DFT results

O vacancy decorated with two H atoms in amorphous InGaZnO4 quenched at 3 K/ps, average over sites by DD-PBE0 (remark: a learned potential made the glass; not checked against measurements; in r2SCAN it would probably ionise first at some sites) => lowest Em for one H jump from metal to metal, charge 0 0.78 eV, lowest single-step Ea (2 M–H → M–H + O–H, q = 0) 1.38 eV, minimum elementary-step reaction barrier from two metal-coordinated H to H2 (defect charge 0) 1.30 eV